- rutile GeO2 (P42/mnm), Mo on Ge's site, charge 0, spin 1, about D2h symmetry, nucleus: Ge with 6 O at 1.88 to 1.90 Å, 3.45 Å from the atom with the most spin, mean of 4 alike: PBEsol on HSE06 geometries nuclear quadrupole coupling constant C_Q of ⁷³Ge 12.7 MHz, local spin population from Voronoi analysis 0.006 electrons